First-principles data

formula  space group  system  theory  remark  surface energy σ [J m⁻²]
CoAuSi4  R-3m, rhombohedral  (11-20) slab, 5.9 Å film  PBE  -  1.06
PtNiGeSi  Pmc21, orthorhombic  (010) slab, 12.0 Å film  PBEsol  doubtful: it includes the strain energy of another functional's geometry  2.08
Pt2Rh  P-3m1, trigonal  (0001) slab, 6.8 Å film  WC  doubtful: it includes the strain energy of another functional's geometry  1.93
ZrHf3O8  Cmmm, orthorhombic  (010) slab, 6.9 Å film  LDA  -  1.12